First-principles data

The (0001) surface plane of LiAg$_{2}$ (P-3m1) (20.6 Å slab) was studied in r²SCAN, where its DOS near E$_{F}$ (about ±0.2 eV) equals 0.272 states/eV per atom.
Within GGA-PBEsol, the (010) surface plane of InSn (C2/m) (10.1 Å slab) is found to have a DOS near E$_{F}$ (about ±0.2 eV) of 0.524 states/eV per atom.
Within r²SCAN, the (100) surface plane of PdNiSi$_{2}$ (Pmn2$_{1}$) (5.1 Å slab) (remark: doubtful) is found to have a DOS near E$_{F}$ (about ±0.2 eV) of 0.348 states/eV per atom.
The (111) surface plane of fluorite-type AuAl$_{2}$ (6.9 Å slab) was studied in LDA, where its DOS near E$_{F}$ (about ±0.2 eV) equals 0.585 states/eV per atom.
HfPdAl (F-43m) was studied in LDA, where its DOS near E$_{F}$ (about ±0.2 eV) equals 1.825 states/eV per atom and its Fermi-surface average of v$_{F}$ equals 1.451 10⁵ m/s.
Within GGA-PBE, the (010) surface plane of MoSi$_{2}$C$_{3}$ (Imm2) (19.3 Å slab) is found to have a DOS near E$_{F}$ (about ±0.2 eV) of 0.388 states/eV per atom.
NaCl-type ScC was studied in rVV10, where its DOS near E$_{F}$ (about ±0.2 eV) equals 0.727 states/eV per atom and its Fermi-surface average of v$_{F}$ equals 5.557 10⁵ m/s.
Within r²SCAN, the (11-20) surface plane of δ′-NbN (P6$_{3}$/mmc) (7.5 Å slab) is found to have a DOS near E$_{F}$ (about ±0.2 eV) of 0.372 states/eV per atom.
The (010) surface plane of W$_{2}$MoGeSi$_{5}$ (Fmm2) (13.6 Å slab) was studied in LDA, where its DOS near E$_{F}$ (about ±0.2 eV) equals 0.452 states/eV per atom.
The (001) surface plane of rutile CrO$_{2}$ (P4$_{2}$/mnm) (7.2 Å slab) was studied in LDA, where its DOS near E$_{F}$ (about ±0.2 eV) equals 0.219 states/eV per atom and its highest spin moment of any atom equals 2.501 μB.
Within PW91, the (010) surface plane of Mo$_{3}$Al (Immm) (4.4 Å slab) is found to have a DOS near E$_{F}$ (about ±0.2 eV) of 1.165 states/eV per atom.
The (111) surface plane of fluorite-type CoSi$_{2}$ (Fm-3m) (12.3 Å slab) was studied in GGA-PBE, where its DOS near E$_{F}$ (about ±0.2 eV) equals 0.523 states/eV per atom.
Within GGA-PBEsol, the (11-20) surface of CoAgCu2Al6 (P3m1) (8.3 Å film) (remark: doubtful) is found to have a DOS near E$_{F}$ (about ±0.2 eV) of 0.302 states/eV per atom.
φ-AgIn$_{2}$ (I4/mcm) was studied in PW91, where its DOS near E$_{F}$ (about ±0.2 eV) equals 0.417 states/eV per atom.
Within GGA-PBEsol, the (010) surface plane of W$_{2}$Mo (Fmmm) (11.1 Å slab) is found to have a DOS near E$_{F}$ (about ±0.2 eV) of 0.684 states/eV per atom.
The (110) surface plane of TiCrN$_{2}$ (P4/mmm) (6.2 Å slab) was studied in GGA-PBEsol, where its DOS near E$_{F}$ (about ±0.2 eV) equals 0.510 states/eV per atom, its spin polarisation in the vicinity of the Fermi level equals 42.77 % and its highest spin moment of any atom equals 2.348 μB.
The (001) surface plane of rock-salt LuS (8.0 Å slab) was studied in GGA-PBEsol, where its DOS near E$_{F}$ (about ±0.2 eV) equals 0.306 states/eV per atom.
Within GGA-PBE, NiSnAs$_{2}$ (R3m) is found to have a DOS near E$_{F}$ (about ±0.2 eV) of 0.629 states/eV per atom and a Fermi-surface average of v$_{F}$ of 5.132 10⁵ m/s.
Within GGA-PBEsol, the (110) surface plane of B2 CoAl (12.0 Å slab) is found to have a DOS near E$_{F}$ (about ±0.2 eV) of 0.508 states/eV per atom.
GdC$_{2}$ (I4/mmm) was studied in r2SCAN+rVV10 (remark: not the ground state), where its DOS near E$_{F}$ (about ±0.2 eV) equals 0.264 states/eV per atom, its Fermi-surface average of v$_{F}$ equals 8.681 10⁵ m/s, its spin polarisation in the vicinity of the Fermi level equals -9.84 % and its highest spin moment of any atom equals 6.758 μB.
The (111) surface plane of L12 Fe$_{3}$Ni (8.0 Å slab) was studied in LDA, where its DOS near E$_{F}$ (about ±0.2 eV) equals 1.560 states/eV per atom, its spin polarisation in the vicinity of the Fermi level equals -4.18 % and its highest spin moment of any atom equals 2.447 μB.
L11 NiCu was studied in LDA, where its DOS near E$_{F}$ (about ±0.2 eV) equals 0.902 states/eV per atom and its Fermi-surface average of v$_{F}$ equals 3.349 10⁵ m/s.
Within BLYP, the (100) surface plane of B27 TiSi (12.9 Å slab) is found to have a DOS near E$_{F}$ (about ±0.2 eV) of 0.587 states/eV per atom.
The (001) surface plane of Ta$_{2}$Mo (Fmmm) (6.8 Å slab) was studied in PW91, where its DOS near E$_{F}$ (about ±0.2 eV) equals 1.177 states/eV per atom.
The (010) surface plane of KEuAu$_{2}$Al$_{2}$ (Cm) (4.9 Å slab) was studied in GGA-PBE (remark: doubtful), where its DOS near E$_{F}$ (about ±0.2 eV) equals 0.754 states/eV per atom and its spin polarisation in the vicinity of the Fermi level equals 33.85 %.
Within rev-vdW-DF2, the (100) surface plane of C54 TiGe$_{2}$ (6.2 Å slab) is found to have a DOS near E$_{F}$ (about ±0.2 eV) of 0.878 states/eV per atom.
Within GGA-PBEsol, the (010) surface plane of CoCuGeSi (Pmc2$_{1}$) (11.5 Å slab) is found to have a DOS near E$_{F}$ (about ±0.2 eV) of 0.541 states/eV per atom.
The (11-20) surface of Fe3CoPtNi (P3m1) (7.9 Å film) was studied in LDA, where its DOS near E$_{F}$ (about ±0.2 eV) equals 1.038 states/eV per atom, its spin polarisation in the vicinity of the Fermi level equals -43.41 % and its highest spin moment of any atom equals 2.701 μB.
Within GGA-PBEsol, the (001) surface plane of CrB-type SrSi (Cmcm) (10.1 Å slab) (remark: doubtful) is found to have a DOS near E$_{F}$ (about ±0.2 eV) of 0.328 states/eV per atom.
The (0001) surface plane of In (P6$_{3}$/mmc) (19.0 Å slab) was studied in WC, where its DOS near E$_{F}$ (about ±0.2 eV) equals 0.495 states/eV per atom.
Within LDA, the (010) surface of CV2 (Pbcn) (11.4 Å film) is found to have a DOS near E$_{F}$ (about ±0.2 eV) of 0.811 states/eV per atom.
NaY$_{2}$ScS$_{4}$ (C2/m) was studied in vdW-DF-cx, where its DOS near E$_{F}$ (about ±0.2 eV) equals 0.347 states/eV per atom.